Computed values

With r²SCAN+rVV10, we obtain for a shorted capacitor of polar (Pca21) Hf0.5Zr0.5O2 (111) between Ru(0001) electrodes (6 cation planes thick, ordered alloy, hcp Ru strained to fit the film, abrupt single-domain model, polarization counted from cubic fluorite, with Nb in place of the metal of the electrode's first plane at its top interface, polarized away from the top interface, at the interface that the polarization points toward) (remark: not checked against measurements) a number of contacts from film Hf to electrode Ru, normalized by interface area of 13.3 per nm², a smallest interatomic separation between film-side Hf and electrode-side Ru of 2.93 Å and a ⟨d⟩ of Hf(film)–Ru(electrode) contacts of 3.24 Å.